Simulation summary

Q: What does r2SCAN give for titanium iridium germanide (TiIrGe) (space group Pnma, #62)?
A: The formation energy is -0.78 eV/atom.

Task: estimate the r2SCAN result for intermetallic NbV₂Fe₃ (space group P4/mmm, #123).
Answer: nearest neighbours (V–Fe) 2.51 Å and nearest neighbours (Nb–Fe) 2.71 Å

Q: What does HSE06 give for Eu(NO₃)₃ (space group P2₁/c, #14)?
A: The calculated least direct gap is 2.84 eV.

Task: estimate the r2SCAN result for ordered Mg₀.₅Zn₀.₅Pt (space group P4/mmm, #123).
Answer: absorption of a small sphere in water (400 to 700 nm) 19 μm²/μm³ and absorption of a small sphere in water (700 to 1350 nm) 5.8 μm²/μm³